## Co-Ni compound CoNi3 (Pmm2, No. 25)
r2SCAN results
ε_2^inter(3 eV): 12
ε_2^inter(5 eV): 3.9